Calculated properties

Q: What does r2SCAN give for the (11-20) surface plane of InRh3Sc2 (space group P-3m1)?
A: The work function φ is 4.14 eV.

Task: estimate the r2SCAN result for the (331) surface plane of NiSr8 (space group Fm-3m).
Answer: work function φ 2.57 eV